Simulation summary

r2SCAN gives Co$_6$Nb$_4$Ta$_3$ in R$\bar{3}$m, No. 166 a mean Bader basin volume (Ta) of 15.5 Å³, a mean Bader basin volume (Nb) of 14.9 Å³ and a mean Bader basin volume (Co) of 13.3 Å³. r2SCAN+U+rVV10 predicts that SnMnCa$_2$Cl$_8$ in P2/m, No. 10 has a mean Bader basin volume (Ca) of 13.2 Å³, a mean Bader basin volume (Mn) of 11.5 Å³, a mean Bader basin volume (Sn) of 22.4 Å³ and a mean Bader basin volume (Cl) of 32.2 Å³. r2SCAN predicts that Mg2Si in P4/nmm has a mean Bader basin volume (Mg) of 7.0 Å³ and a mean Bader basin volume (Si) of 45.7 Å³. r2SCAN predicts that VUSr$_2$S$_6$ in P$\bar{1}$, No. 2 has a mean Bader basin volume (Sr) of 19.8 Å³, a mean Bader basin volume (U) of 18.0 Å³, a mean Bader basin volume (V) of 9.7 Å³ and a mean Bader basin volume (S) of 28.0 Å³. r2SCAN predicts that moganite (SiO2) in C2/c has a mean Bader basin volume (Si) of 2.7 Å³ and a mean Bader basin volume (O) of 17.6 Å³. r2SCAN predicts that Ce$_2$Li$_2$Ge$_3$ in Cmcm, No. 63 has a mean Bader basin volume (Li) of 3.5 Å³, a mean Bader basin volume (Ce) of 23.2 Å³ and a mean Bader basin volume (Ge) of 31.1 Å³. r2SCAN predicts that Ir2ZnGa2 in P4/mbm has a mean Bader basin volume (Ir) of 19.5 Å³, a mean Bader basin volume (Zn) of 13.2 Å³ and a mean Bader basin volume (Ga) of 11.0 Å³. r2SCAN+U gives RhCrLi$_4$O$_6$ in P1, No. 1 a mean Bader basin volume (Li) of 2.9 Å³, a mean Bader basin volume (Cr) of 6.7 Å³, a mean Bader basin volume (Rh) of 10.6 Å³ and a mean Bader basin volume (O) of 12.6 Å³. r2SCAN gives Zn$_2$Ni$_3$Fe in P4/mmm, No. 123 a mean Bader basin volume (Fe) of 10.7 Å³, a mean Bader basin volume (Ni) of 12.0 Å³ and a mean Bader basin volume (Zn) of 11.2 Å³. r2SCAN predicts that AuNi$_3$Y$_4$ in Pmm2, No. 25 has a mean Bader basin volume (Y) of 16.7 Å³, a mean Bader basin volume (Ni) of 23.8 Å³ and a mean Bader basin volume (Au) of 29.9 Å³. r2SCAN gives MgRhZn2 in P4/mmm a mean Bader basin volume (Mg) of 5.2 Å³, a mean Bader basin volume (Rh) of 21.4 Å³ and a mean Bader basin volume (Zn) of 15.4 Å³. r2SCAN predicts that Au2Zn8Ga in C2/m has a mean Bader basin volume (Au) of 20.7 Å³, a mean Bader basin volume (Zn) of 13.7 Å³ and a mean Bader basin volume (Ga) of 17.2 Å³. r2SCAN+rVV10 predicts that Tc$_2$SeS$_3$ in P$\bar{1}$, No. 2 has a mean Bader basin volume (Tc) of 12.5 Å³, a mean Bader basin volume (Se) of 24.2 Å³ and a mean Bader basin volume (S) of 21.4 Å³. r2SCAN gives AlAuLa in Pnma, No. 62 a mean Bader basin volume (La) of 22.9 Å³, a mean Bader basin volume (Au) of 32.8 Å³ and a mean Bader basin volume (Al) of 13.9 Å³. r2SCAN predicts that Ga$_3$NiY$_3$Ge$_2$ in P$\bar{6}$2m, No. 189 has a mean Bader basin volume (Y) of 15.7 Å³, a mean Bader basin volume (Ni) of 16.7 Å³, a mean Bader basin volume (Ga) of 19.0 Å³ and a mean Bader basin volume (Ge) of 26.0 Å³. r2SCAN predicts that Sc6AsTe3S2 in C2/m has a mean Bader basin volume (Sc) of 11.7 Å³, a mean Bader basin volume (As) of 30.4 Å³, a mean Bader basin volume (Te) of 36.2 Å³ and a mean Bader basin volume (S) of 26.4 Å³.